Computed values

Task: estimate the GGA-PBEsol result for AsCsHgRu (space group #129).
Answer: net magnetic moment μ 0.0 μ_B/atom